delafossite CuInO2 in R-3m, Rh substituting for In, 1 in 7; DFT-HSE06; energy of substitution: 1.63 eV
HgTi2Br4 in C2/m, (010) facet, 8.6 Å film; HISS; theoretical lowest direct band-gap energy E_dir: 1.272 eV
thallium periodate in I41/a, (100) facet, 8.8 Å film; DFT-PBEsol; theoretical electronic band gap: 1.60 eV
Mg2CdHgZn2Te6 in C2; PET-OMat-S (machine-learned potential); volume per atom: 33.5 Å3/atom
CrAsSe in Pca21, neutral Se_Cr, 24-atom cell; DFT-HSE06; theoretical max. energy gap near EF: 0.816 eV; theoretical electronic gap between occupied and empty levels: 0.000 eV; net spin magnetic moment per cell: 20 μB; highest spin moment of any atom: 3.168 μB
TaMn2Al in Fm-3m; DFT-PBEsol; volume per atom: 13.0 Å3/atom
NbHf2TiC4 in R3m, neutral Vac_C (next to 6 Hf), 32-atom cell; DFT-HSE06; density of states within about 0.4 eV of the Fermi energy: 0.188 states/eV per atom
Pd2Co2Ni2Si3 in Amm2; PBEsol+DMFT; maximum long-time d-shell magnetic moment in the paramagnetic phase: 0.346 μB; largest equal-time local magnetic moment of any d shell: 1.406 μB; quasiparticle mass enhancement factor m*/mb: 1.398
Al5Co2 in P63/mmc, Mo_Al (next to 6 Al and 6 Co), 1 in 20; DFT-PBEsol; density of states within about 0.4 eV of the Fermi energy: 0.382 states/eV per atom
CdNa2SiSe4 in I-42m, (001) facet, 9.9 Å film; PET-MAD-S 1.6 (machine-learned potential); surface energy: 0.77 J m⁻²
CdAlCl4 in P-1; r2SCAN+D3(BJ); volume per atom: 26.7 Å3/atom
Ga4AlP3As2 in Cm; PBEsol+D3(BJ); theoretical max. energy gap near EF: 1.371 eV; theoretical electronic gap between occupied and empty levels: 1.371 eV
VPd2Au2 in I4/mmm, neutral Pd vacancy, 25-atom cell, from the pure elements; DFT-r2SCAN; E_form: 1.90 eV
Ag3AuSc2 in P4mm, Cd_Ag (next to 5 Ag and 5 Sc), 1 in 12; DFT-r2SCAN; a: 3.544 Å; c-axis lattice parameter: 8.896 Å; average distance from the dopant site to its 10 nearest neighbors: 2.952 Å; ΔV_atom/V_atom: 0.768 %
In2Pd4La in I4/mmm, (101) facet, 13.1 Å film; DFT-r2SCAN; mean nearest-neighbour distance: 2.765 Å; slab thickness d between the centres of the outermost atoms: 11.25 Å; minimum interatomic distance: 2.697 Å
BiNO4 in Aem2; rVV10 (remark: without LO-TO splitting); highest phonon wavenumber at q = 0 (without LO–TO splitting): 1522 cm-1
CaRuIrSi2 in I-4m2, (100) surface, 6.2 Å film; HSE12s; electron work function: 4.36 eV
Fe4MoV5 in P4/mmm, (110) facet, 4.1 Å film; DFT-PBEsol; surface energy: 2.68 J m⁻²
RhLaCa2 in Cmcm, (110) facet, 7.5 Å film; DFT-r2SCAN; density of states within about 0.2 eV of the Fermi energy: 0.832 states/eV per atom
NiCoSi2 in P21; DFT-r2SCAN; formation enthalpy: -0.46 eV/atom
B20 cobalt monosilicide in P213; DFT-PBEsol; volume per atom: 10.5 Å3/atom
AgCuGa in P-6m2; r2SCAN+D3(BJ); density of states within about 0.4 eV of the Fermi energy: 0.274 states/eV per atom
Ga2AlIr6Ca6 in Immm; MS1 (remark: doubtful: it includes the strain energy of another functional's geometry); enthalpy of mixing ΔH_mix from the Immm end members Ca2Ir2Ga and Ca2Ir2Al: -0.243 meV per atom
NiPd2Pt3Co4 in P4/mmm, (110) facet, 3.8 Å film; DFT-HSE06 (remark: doubtful: the cells may be in different spin or electronic states, so their differences needn't come from the stated change); density of states within about 0.2 eV of the Fermi energy: 0.268 states/eV per atom; spin polarisation in the vicinity of the Fermi level: -5.69 %; highest spin moment of any atom: 2.491 μB
VPbO3Cl in Pnma, (001) facet, 10.7 Å film; DFT-HSE06; electron affinity χ: 4.90 eV
SrCaSnO4 in Cmcm; rigid-ion Morse (force field) (remark: doubtful: the cell and its end members may not have kept one structure); enthalpy of mixing ΔH_mix from the I4/mmm end members Sr2SnO4 and Ca2SnO4: 12.62 meV per atom
Ga6Ni4Y in P-6m2, neutral Ni_Ga (12-fold site), 33-atom cell; PBEsol+DMFT; maximum long-time d-shell magnetic moment in the paramagnetic phase: 0.112 μB; largest equal-time local magnetic moment of any d shell: 1.020 μB
CsB2TaO6 in Pmn21, P substituting for O (site 1 of 4), 1 in 24; MACE-MPA-0 (machine-learned potential); energy of substitution: 6.35 eV
Li3ClI2 in Imm2, (100) facet, 4.3 Å film; HSE12s; electron affinity χ: 1.80 eV
Sr3Nb4O12 in Im-3; HSEsol; density of states within about 0.4 eV of the Fermi energy: 0.149 states/eV per atom
ZnBaCl4 in Pbcn, neutral Vac_Ba, 24-atom cell, from the pure elements; DFT-r2SCAN; E_form: 11.17 eV
ScSeS in P-1, (100) surface, 11.2 Å film; AM05 (remark: doubtful: it includes the strain energy of another functional's geometry); surface energy: 0.68 J m⁻²